{"compound": "NiMn2Ge", "space_group": "P4/mmm", "method": "PBEsol", "magnetization M [Bohr magnetons per atom]": 1.16}